First-principles data

## Na3HI2 (space group P4/mmm)
PET-OMat-S+D3(BJ) (machine-learned potential) results
ΔE_f: -0.98 eV atom⁻¹

## Sr2HfZrO6 (space group P4/mmm)
DFT-PBE results
ΔE_f: -3.42 eV atom⁻¹

## Sc4YInN6 (space group Pm)
RPBE results
remark: doubtful: it includes the strain energy of another functional's geometry
ΔE_f: -1.52 eV atom⁻¹

## MgZn3O4 (space group R3m)
MACE-MPA-0 (machine-learned potential) results
ΔE_f: -1.86 eV atom⁻¹

## In2PSb (space group R3m)
DFT-PBEsol results
ΔE_f: -0.08 eV atom⁻¹

## HfNb (space group Cmmm)
PW91 results
remark: doubtful: it includes the strain energy of another functional's geometry
ΔE_f: 0.12 eV atom⁻¹

## In3GaO6 (space group R32)
SevenNet-0+D3(BJ) (machine-learned potential) results
ΔE_f: -1.70 eV atom⁻¹

## willemite-II Si3N4 (space group I-43d)
DFT-PBE results
ΔE_f: -0.91 eV atom⁻¹
observed: Si3N4 (β, P63): formation enthalpy -827.8 kJ/mol

## YNbO4 (space group Cmmm)
DFT-r2SCAN results
ΔE_f: -3.35 eV atom⁻¹

## Al6As2PSb3 (space group P31m)
DFT-r2SCAN results
ΔE_f: -0.41 eV atom⁻¹

## InB3N4 (space group P-6m2)
MACE-MPA-0 (machine-learned potential) results
remark: doubtful: it includes the strain energy of another functional's geometry
ΔE_f: 0.95 eV atom⁻¹

## InGaTe2 (space group R3m)
SevenNet-0+D3(BJ) (machine-learned potential) results
ΔE_f: -0.28 eV atom⁻¹

## NiCo2Si6 (space group P-3m1)
MACE-MPA-0 (machine-learned potential) results
ΔE_f: -0.46 eV atom⁻¹

## KAgH2O2 (space group Amm2)
SevenNet-l3i5 (machine-learned potential) results
ΔE_f: -0.83 eV atom⁻¹

## Cd3MnSe4 (space group Pmm2)
r2SCAN+rVV10 results
remark: doubtful: it includes the strain energy of another functional's geometry
ΔE_f: -0.77 eV atom⁻¹

## SnZrS3 (space group R3m)
SevenNet-l3i5 (machine-learned potential) results
ΔE_f: -0.99 eV atom⁻¹